Simulation summary

At the HSE06 hybrid DFT level, VMoWSi3C6 (P3m1) (1 + 1 superlattice) shows a DOS within ~0.4 eV of E_F of 0.281 states/eV per atom. At the HSE06 hybrid DFT level, dinickel boride (I4/mcm, #140) shows a DOS within ~0.4 eV of E_F of 0.372 states/eV per atom. According to r2SCAN meta-GGA, NbTaAl (P6_3/mmc, #194) has a DOS within ~0.4 eV of E_F of 0.661 states/eV per atom. According to DFT (PBEsol), NbAl (I4_1/amd, #141) has a DOS within ~0.4 eV of E_F of 0.357 states/eV per atom. At the r²SCAN+SOC level, CuAgAlFeS4 (P2, #3) ((2+2) SL) (remark: not the ground state) shows a DOS within ~0.4 eV of E_F of 0.234 states/eV per atom, a maximum site-projected spin moment of 3.639 μ_B and a maximum absolute local orbital moment of 0.034 μ_B. According to DFT (PBEsol), TiRu3Al2 (Cmmm, #65) has a DOS within ~0.4 eV of E_F of 0.705 states/eV per atom. According to r²SCAN+SOC, Ti3S (Cmcm) has a DOS within ~0.4 eV of E_F of 0.738 states/eV per atom. According to r²SCAN+rVV10, NbNiPt (Pmmm, #47) ((1+1) SL) has a DOS within ~0.4 eV of E_F of 0.670 states/eV per atom. According to mBEEF, Ag3Pt (Pm-3m, #221) (remark: doubtful) has a DOS within ~0.4 eV of E_F of 0.277 states/eV per atom. At the HLE17 level, ordered ScTe0.5Se0.5 (R3m, #160) shows a DOS within ~0.4 eV of E_F of 0.666 states/eV per atom. At the MS-PBEl level, ordered AgSbTe0.5Se0.5 (Pmc2_1, #26) ((1+1) SL) shows a DOS within ~0.4 eV of E_F of 0.113 states/eV per atom. According to WC, CuSiAsTe (R3m, #160) has a DOS within ~0.4 eV of E_F of 0.304 states/eV per atom. At the r2SCAN meta-GGA level, ordered MoAs0.5P0.5 (Pmm2, #25) ((4+4) SL) shows a DOS within ~0.4 eV of E_F of 0.424 states/eV per atom. At the r2SCAN meta-GGA level, α-yttrium dicarbide shows a DOS within ~0.4 eV of E_F of 0.238 states/eV per atom. According to DFT (PBEsol), Sc2CoNiZn2 (Pmma, #51) ((2+2) SL) has a DOS within ~0.4 eV of E_F of 0.865 states/eV per atom. According to rSCAN, ordered InAl0.5Ga0.5NAs (Pm, #6) ((1+1) SL) has a DOS within ~0.4 eV of E_F of 0.083 states/eV per atom. According to r2SCAN meta-GGA, Mg2TiNb2In (Cm, #8) ((2+2) SL) has a DOS within ~0.4 eV of E_F of 0.749 states/eV per atom. According to r2SCAN meta-GGA, MnNi5 (Amm2, #38) has a DOS within ~0.4 eV of E_F of 0.939 states/eV per atom, a spin polarization P close to the Fermi level of -65.34 % and a maximum site-projected spin moment of 3.599 μ_B. At the DFT-LDA level, CrNi4 (I4/m, #87) shows a DOS within ~0.4 eV of E_F of 1.348 states/eV per atom. At the DFT (PBEsol) level, Ni3HgAlGa (Pmmm, #47) ((2+2) SL) shows a DOS within ~0.4 eV of E_F of 0.482 states/eV per atom. According to SCAN, La2Rh2B2CN (P4mm, #99) ((1+1) SL) has a DOS within ~0.4 eV of E_F of 0.306 states/eV per atom. According to r2SCAN meta-GGA, BaAgS2 (Cmcm, #63) has a DOS within ~0.4 eV of E_F of 0.382 states/eV per atom. According to DFT-LDA, Hf2OsAl3 (P6_3/mmc, #194) has a DOS within ~0.4 eV of E_F of 0.655 states/eV per atom. According to BEEF-vdW, Sc6AsPS4 (Pmmn, #59) ((2+2) SL) has a DOS within ~0.4 eV of E_F of 0.468 states/eV per atom. At the MS-PBEl level, ordered Ta2.5Nb2.5Mn (Pmma, #51) ((2+2) SL) shows a DOS within ~0.4 eV of E_F of 0.960 states/eV per atom. According to r²SCAN+rVV10, TiMo (Pmmm, #47) ((1+1) SL) has a DOS within ~0.4 eV of E_F of 1.151 states/eV per atom. At the DFT-LDA level, NbAgIrCu (Pmmm, #47) shows a DOS within ~0.4 eV of E_F of 0.804 states/eV per atom. At the r2SCAN meta-GGA level, IrSi2 (C2/m, #12) shows a DOS within ~0.4 eV of E_F of 0.270 states/eV per atom. According to rVV10, MoFeIr2 (P4/mmm) has a DOS within ~0.4 eV of E_F of 0.843 states/eV per atom. According to r²SCAN+rVV10, TiTaRuCo3 (R3m, #160) has a DOS within ~0.4 eV of E_F of 1.329 states/eV per atom. According to r2SCAN meta-GGA, IrRhSi2 (P21/m) (1 + 1 superlattice) has a DOS within ~0.4 eV of E_F of 0.320 states/eV per atom. At the DFT (PBEsol) level, FeCoGaGe (P4/nmm, #129) ((1+1) SL) shows a DOS within ~0.4 eV of E_F of 0.594 states/eV per atom.